Calculated properties

formula & case & theory & remark & formation energy from the neutral site as built, charge 0 [eV] \\
\hline
regular Si atom (as a self-trapping site) near the interface of SiO2 on the polar faces of 4H-SiC (model 3) & 1.9 Å into the amorphous SiO2 from interface 2, the C face, (000-1), of 4H-SiC against SiO2, at a site bonded to 4 O, Fermi level at the VBM of 4H-SiC & DFT-r2SCAN & one site in one model; not checked against measurements & 0.00 \\
regular Si-Si bond near the interface of SiO$_2$ on relaxed Si$_{0.75}$Ge$_{0.25}$(001) & 1.3 Å into the Si0.75Ge0.25 from interface 2, at a site bonded to 2 O + 2 Si, Fermi level at the VBM of Si0.75Ge0.25 & HISS & one site in one model; not checked against measurements & 0.00 \\